compound & symmetry & functional & Debye temperature (elastic) [K] \\
\hline
BeZn$_{4}$Te$_{5}$ & I$\bar{4}$ & GGA-PBEsol & 241.0 \\